- fluorinated wurtzite ZnO (101̄0) surface with an F coverage of 11.9 nm⁻², ligand transfer F* + MoO2Cl2 → Cl* + MoO2FCl, which hands Cl to a top Zn atom (originally bonded to 4 F and 1 O), 1.34 nm² cell: r²SCAN+rVV10 (remark: other bonds change too; the surface is metastable, as it has a lower form) r(Cl-Zn) at the TS, bond formed 2.26 angstrom, r(Mo-F) at the TS, bond formed 2.64 angstrom, Mo-Cl separation at the saddle point (bond broken in the reaction) 3.12 angstrom, lower bound on the barrier's imaginary frequency along the reaction coordinate at the transition state 23 cm-1
- amorphous 1:2:1 indium-gallium-zinc oxide, In atom (neighbours O at 2.04, 2.06, 2.16, 2.33, 2.33 and 2.37 Å; nearest metal Ga at 3.16 Å), defect-free, quenched sample 8: r²SCAN ΔSCF (remark: not checked against measurements; a learned potential made the glass) ΔEB(In 3d) with respect to the pristine-film In average 0.07 eV
- F-doped 2H-MoTe₂ (P63/mmc, 6.25% of Te sites substituted, 1.6×10²¹ cm⁻³), bulk layered crystal, periodic array of neutral dopants, at the undoped r2SCAN+rVV10 lattice, site symmetry 3m: r²SCAN+rVV10 (remark: not checked against measurements; another form is close in energy, and other methods may prefer it) ⟨dNN⟩ around F 2.260 angstrom, F displacement from the substitutional site 0.25 angstrom, net magnetic moment per dopant 0.84 μB, average nearest-neighbor distance of the replaced atom in the undoped crystal 2.722 angstrom, mean stress-free linear lattice strain -0.786 %, eigenstrain along the c axis 0.270 %
- α-PdCl₂ (110) surface, ligand transfer Cl* + Hacac → acac* + HCl, which hands acac to a top Pd atom (originally bonded to 4 Cl), 1.55 nm² cell: rev-vdW-DF2//r²SCAN+rVV10 (remark: r2SCAN+rVV10 missed its lab check on barriers; a lower path may exist; the product has a lower form; the saddle may be that of another motion) overall barrier including desorption (largest rise from any state to a later one) 2.44 eV
- monoclinic ZrO2(010) between TiN(001) electrodes with 5.5 more O per nm², Ti atom (bonded to 2 O at 1.92 to 2.06 Å, 4 N at 2.01 to 2.64 Å and 1 C at 2.08 Å; bonded to the added C; 0.4 Å outside the electrode's outer plane) at C on N's site (in the electrode's outer plane) in a stack: LAK ΔSCF on r²SCAN geometries (remark: atoms' shifts narrowly missed their lab check; one small model of the interface) Fermi-level-referenced Ti 2p3/2 binding energy (calibrated with one measured line) 456.21 eV, Ti 2p CLS vs. the average BE in the defect-free electrode interior 1.30 eV
- an O vacancy near the interface of GeO2 on Ge(001), 1.9 Å into the amorphous GeO2 from interface 1, total charge 0, reaction: Ge-Ge + H2O → Ge-OH + H-Ge: r²SCAN+rVV10 + transition-state theory with a kT/h prefactor (remark: one path at one site in one model; may include a change elsewhere in the stack; the products have a lower arrangement; not checked against measurements) log10 kr (s⁻¹, ZPE-corrected, T = 125 °C) 0.0, log10 kr (s⁻¹, ZPE-corrected, T = 400 °C) 5.5
- melt-quenched amorphous InGaZnO₄ (quench rate 3 K/ps), O atom (bonded to 1 In and 2 Ga; 2.62 Å from the defect) at an O vacancy with one H 2.9 Å away (charge -1; as H on metal; the missing O was bonded to 3 In; the metals nearest to the vacant site are In at 1.9 Å, In at 1.9 Å, In at 2.0 Å, Zn at 2.9 Å and Ga at 3.5 Å): HSE06 on r²SCAN geometries (remark: such values missed their lab check; a learned potential made the glass; metals trap two of the electrons, and in HSE06 such forms are almost never as stable as charge +1; includes a lasting rearrangement of the glass) electric quadrupole coupling constant C_Q of the O-17 nucleus 5.54 MHz
- amorphous In-Ga-Zn oxide (In:Ga:Zn = 2:1:2), O atom (bonded to 2 In and 2 Zn; 3.26 Å from the defect) at an O vacancy holding one H (charge -1; as H on metal; the missing O was bonded to 2 In and 2 Zn; nearest metals In at 2.0 Å, Zn at 2.0 Å, In at 2.1 Å, Zn at 2.3 Å and Ga at 3.4 Å): HSE06 on r²SCAN geometries (remark: such values missed their lab check; a learned potential made the glass; it may ionize in a larger cell; metals trap two of the electrons, and in HSE06 such forms are almost never as stable as charge +1) electric quadrupole coupling constant C_Q of the O-17 nucleus -1.02 MHz
- interstitial La atom in amorphous hydrogenated silicon carbonitride, a-SiCN:H, containing 21 at.% H, charge +1, mean over cells' lowest sites: r²SCAN (remark: this method missed its lab check; the glass is a bond-switching model; the guest binds to a flaw of the glass in some cells) shortest La–X distance (X = any atom) 2.33 angstrom
- amorphous ternary oxide containing indium and gallium in a mole ratio of 1 to 2, O atom (bonded to 1 In and 3 Ga; 2.51 Å from the defect) at an O vacancy (charge +2; the missing O was bonded to 2 In and 2 Ga; nearest metals In at 2.0 Å, Ga at 2.3 Å, Ga at 2.4 Å, In at 2.5 Å and In at 3.5 Å): r²SCAN (remark: not checked against measurements; a learned potential made the glass; without the cell's charged background, about 0.2 eV higher per unit of positive charge; with the core hole its sign may differ) initial-state contribution to the O 1s binding energy shift from the average over O atoms in the defect-free film 0.74 eV, initial-state chemical shift of the O 1s XPS binding energy from the same atom's defect-free value 0.45 eV
- amorphous 10:1:1 indium-gallium-zinc oxide, Ga atom (bonded to 5 O; 2.48 Å from the defect) at interstitial H (charge -1; as a hydroxyl; nearest metals Ga at 2.5 Å, In at 2.7 Å, In at 2.9 Å, In at 2.9 Å and In at 2.9 Å): HSE06 on r²SCAN geometries (remark: such values missed their lab check; a learned potential made the glass; metals trap two of the electrons, and in HSE06 such forms are almost never as stable as charge +1; the sign means little, as η is near 1) C_Q(⁷¹Ga) -14.2 MHz
- reaction of gaseous Mo(CO)₆ with 8 SiHCl₃(g) to give solid MoSi₂, 6 SiCl₄(g), 6 CO(g) and 4 H₂(g): ωB97M(2) with measured sublimation enthalpies and rev-vdW-DF2's formation energy of the solid (remark: the same calculation in ωB97M-V missed its lab check) ΔHr at 298 K 1.54 eV
- elementary step Rh(acac)(CO)₂(ads) → Rh(acac)(CO)(ads) + CO(ads) on NH-precovered Rh(211) (7.9 NH/nm²), 1.78 nm² cell, acac: acetylacetonate: r²SCAN+rVV10//rev-vdW-DF2 (remark: the same calculation in rev-vdW-DF2 missed its lab check on clean surfaces' barriers; the barrier may be too high, as the path starts above the reactants' lowest state; the layer rearranges into a higher form than its reference, and a lower one may exist; the slab's lower magnetic state isn't used) reaction barrier measured from the adsorbed reactant 0.35 eV, energy of the activated complex relative to the reactant in the gas phase -1.90 eV
- w-aluminum nitride, W on the Al site (W_Al), charge 0, spin 3/2, about Cs symmetry, nucleus: N with 3 Al at 1.86 to 1.88 Å and 1 W at 2.18 Å, 2.18 Å from the atom with the most spin: DD-PBE0 on HSE06 geometries (remark: the ground state is unsure) isotropic part of the nitrogen-14 hyperfine tensor 7.65 MHz, nitrogen-14 anisotropic hyperfine parameter (A∥ − a)/2 0.54 MHz, ¹⁴N quadrupole coupling constant e²qQ/h 0.22 MHz, net spin within the atom's Voronoi cell 0.146 electrons
- cyclo[C(CH3)(NCH3)N(CH3)Si] adsorbed on Co(0001): rev-vdW-DF2 q_ads (Bader) -0.15 e, ΔΦ (after minus before adsorption) at one adsorbate per 0.85 nm² -1.31 eV, maximum harmonic vibrational wavenumber of the adsorbate 3004 cm-1
- Si(110), with one H on each top Si atom, surface Si atom (bonded to 2 Si, and to 2 Cl of the adsorbate; 1.2 Å above the adsorbate-free surface's top heavy atom) beside reacted Cl2 (split into 2 × Cl (on Si)), coverage 0.80 per nm²: r²SCAN ΔSCF on r²SCAN+rVV10 geometries (remark: other products may be lower) Si 2p3/2 binding energy (referenced to the vacuum level of the adsorbate-free surface, calibrated to one measured line) 106.01 eV, Si 2p3/2 binding energy shift relative to the substrate peak 2.13 eV, initial-state Si 2p3/2 chemical shift referenced to the substrate signal 1.52 eV, relaxation contribution to the Si 2p3/2 chemical shift with respect to the substrate peak 0.61 eV
- α-aluminum oxide, Zn–Ge complex (Zn_Al–Ge_Al), charge -1, spin 1/2, about C3 symmetry, nucleus: Zn with 6 O at 1.93 to 2.22 Å, part of the defect, 2.8 Å from the atom with the most spin: HSE (remark: this charge is never the stable one) ⁶⁷Zn quadrupolar coupling constant CQ 20.7 MHz, electric field gradient asymmetry parameter 0.00, net spin within the atom's Voronoi cell -0.001 electrons
- rhombohedral molybdenum disulphide, Ir on the Mo site (Ir_Mo): r²SCAN+rVV10 with HSE06 band edges zero-phonon energy for hole capture at a centre of charge -1 0.83 eV, lattice reorganization energy λ (h⁺ capture, initial q = -1) 0.17 eV, mean phonon energy ħω for hole capture at q = -1 18 meV, classical energy barrier for hole capture by multiphonon emission at charge -1 0.63 eV, PL FWHM (300 K, hole capture, initial charge -1) 0.23 eV
- Ru(C₆H₆)* → Ru* + C₆H₆* step on a RuAl(100) surface terminated by Al and precovered with 9.3 Al atoms per nm², 1.07 nm² cell: r²SCAN+rVV10//rev-vdW-DF2 (remark: the same calculation in rev-vdW-DF2 missed its lab check on clean surfaces' barriers; only an estimate, as no saddle converged; it binds differently on the clean surface; the clean surface's value is doubtful) ETS(covered) − ETS(clean), both relative to the gas phase -2.19 eV
- α-cristobalite SiO₂(101) surface with 4.9 single silanol groups per nm², C atom (in C8H23OSb2Si2; bonded to 3 H and Si; one of 6 alike) of the adsorbed product of the step O-Sb(OEt)2* + Sb(SiMe3)3 → O-Sb(OEt)(Sb(SiMe3)2)* + SiMe3(OEt) (earlier: Sb(OEt)3 binds at O-H and loses OEt as EtOH), coverage 0.61 per nm²: r²SCAN ΔSCF on r²SCAN+rVV10 geometries (remark: not checked against measurements; the product may have lower forms) initial-state part of the C 1s shift (relative to C bonded to 3 H and Si in gaseous Sb(SiMe3)3) 0.74 eV
- Mo in Im-3m, randomly placed Nb atoms on Mo sites, 6.0 per 100 lattice sites: r²SCAN on PBEsol geometries approximate Mo share of the projected DOS at the Fermi level 95 %, approximate Nb share of the projected DOS at the Fermi level 5 %
- a-In₂O₃, In atom (bonded to 6 O at 2.11 to 2.39 Å), defect-free, quenched sample 5: r²SCAN (remark: such values missed their lab check, which had only other elements; a learned potential made the glass) ¹¹⁵In NMR quadrupolar coupling parameter C_Q -112 MHz, quadrupolar asymmetry parameter ηQ 0.45
- HfO2 in Pca21, Mg on Hf's site next to a vacancy of O, charge +1, spin 1/2, on the O site with 3 Hf at a mean 2.10 Å, about C1 symmetry, nucleus: Hf with 7 O at 2.09 to 2.21 Å, 2.14 Å from the atom with the most spin: HSE (remark: this charge is never the stable one; the electron may be partly the host's own; the isotropic part lacks core polarization) ¹⁷⁷Hf principal hyperfine coupling constant (smallest in magnitude) -19.9 MHz, ¹⁷⁷Hf HFC principal value Aii (second largest in magnitude) -20.2 MHz, ¹⁷⁷Hf principal hyperfine coupling constant (largest in magnitude) -22.5 MHz
- reaction Al(N(CH3)2)(Cp)* → Al(N(CH3)2)* + (Cp)* on Al/Cu-terminated θ-CuAl2(101): RPBE//rev-vdW-DF2 (remark: this method puts whole depositions too far uphill) reaction energy E_rxn, non-interacting separate adsorbates 0.30 eV
- HfO₂ with the monoclinic P21/c structure and dual cation substitution by Ba (6.25%) and Ta (12.5%), stress-free, one quasi-random Hf26Ta4Ba2O64 cell: HSE06 on r²SCAN+rVV10 geometries (remark: not checked against measurements) energy above the polar orthorhombic phase (Pca2_1) -86.9 meV per formula unit
- amorphous ternary oxide containing indium and zinc in a mole ratio of 1 to 3, O atom (bonded to 2 In and 2 Zn; 3.31 Å from the defect) at an O vacancy holding two H (charge +2; as one H on metal and a hydroxyl; the missing O was bonded to 3 In and 1 Zn; nearest metals Zn at 1.7 Å, In at 2.0 Å, In at 2.6 Å, In at 3.0 Å and In at 3.6 Å): r²SCAN (remark: not checked against measurements; a learned potential made the glass; without the cell's charged background, about 0.2 eV higher per unit of positive charge; with the core hole its sign may differ) initial-state contribution to the O 1s binding energy shift from the average over O atoms in the defect-free film -0.04 eV, initial-state chemical shift of the O 1s XPS binding energy from the same atom's defect-free value -0.09 eV
- GeH(CH₃)₃ + Al(CH₃)₃ → Ge(CH₃)₄ + AlH(CH₃)₂ (gas-phase ligand exchange): ωB97X-D3(BJ) activation entropy ΔS‡ at 298 K and 1 bar for the singlet pathway from isolated reactants -186.4 J/(mol K), zero-point energy correction to the activation enthalpy from separated reactants (singlet pathway) 9.0 kJ/mol
- amorphous ternary oxide containing indium and zinc in a mole ratio of 1 to 2, Zn atom (bonded to 4 O; 3.06 Å from the defect) at an O vacancy (charge 0; the missing O was bonded to 2 In and 2 Zn; nearest metals In at 1.8 Å, Zn at 1.8 Å, Zn at 2.5 Å, In at 2.7 Å and Zn at 3.1 Å): r²SCAN (remark: such values missed their lab check; a learned potential made the glass; the sign means little, as η is near 1) nuclear quadrupole coupling constant C_Q of ⁶⁷Zn -16.0 MHz, quadrupolar asymmetry parameter ηQ 0.97
- amorphous ternary oxide containing indium and gallium in a mole ratio of 1 to 1, Ga atom (bonded to 5 O; 3.80 Å from the defect) at an O vacancy (charge +2; the missing O was bonded to 1 In and 2 Ga; nearest metals Ga at 1.8 Å, Ga at 2.3 Å, In at 2.5 Å, In at 3.1 Å and In at 3.4 Å): r²SCAN (remark: such values missed their lab check; a learned potential made the glass) C_Q(⁷¹Ga) 13.0 MHz, quadrupolar asymmetry parameter ηQ 0.59
- SiCl₃OH* on Mo₃Si(110) (Si-terminated) with 11.8 O per nm² pre-adsorbed, 1.35 nm² cell: rev-vdW-DF2 (remark: the surface itself rearranges; it may split as it lands; the layer has a lower arrangement that the search missed) q_ads (Bader) 0.00 e, adsorption-induced work function change -0.75 eV, maximum harmonic vibrational wavenumber of the adsorbate 2573 cm-1
- O vacancy near the interface of an amorphous HfO₂ layer on a MoS₂ monolayer, 3.0 Å into the amorphous HfO2 from interface 2, at a site bonded to 4 Hf, Fermi level at the VBM of monolayer MoS2, against O2 molecules: r²SCAN+rVV10 (remark: one site in one model; not checked against measurements) defect formation energy in charge state +1 4.25 eV
- solution-phase oxidation of the Ge-Ge linkage of GeH(GeH₃)₂-GeH₃ (a molecular cluster representing germanium) by H₂O₂ together with NH₃ in water, 3 further explicit waters, etchant at 1 mol/L, its parts already together, one-step oxidation: ωB97M-V/SMD//B3LYP-D4 (remark: this method missed its lab check; ωB97M-V's barriers for Ge and SiGe are far above those from measured etch rates) gas-phase electronic contribution to the activation free energy at 25 °C 79.1 kJ/mol, continuum solvation contribution to the Gibbs energy of activation at 25 °C 6.9 kJ/mol, zero-point correction to the Gibbs free energy barrier at 25 °C 3.6 kJ/mol, thermal correction to ΔH‡ at 25 °C (ZPE not included) 1.0 kJ/mol, entropy term (-TΔS) of the free energy barrier at 25 °C 54.8 kJ/mol